{"formula": "Sb2 cluster adsorbed on clean alpha-Al2O3(0001)", "case": "no reaction with the surface", "xc": "r2SCAN+rVV10", "remark": "this method missed its lab check; the heaped form may be barely stable, or a saddle; the flat form isn't level", "energy of the heaped or upright form less the flat-lying form [eV]": 0.93}